Simulation summary

ZnInAsSe in R3m, #160 was studied in r2SCAN, where its E_form equals -0.57 eV/atom.